DFT results

When Pb2NiCl6 (P21/c) is calculated with r2SCAN+U+rVV10, the mean Bader atomic volume of lead is 22.5 Å^3, the mean Bader atomic volume of nickel is 10.0 Å^3 and the mean Bader atomic volume of chlorine is 27.0 Å^3. When Sc3Pd4Cu (R-3m) is calculated with r2SCAN, the mean Bader atomic volume of scandium is 10.3 Å^3, the mean Bader atomic volume of palladium is 21.9 Å^3 and the mean Bader atomic volume of copper is 14.3 Å^3.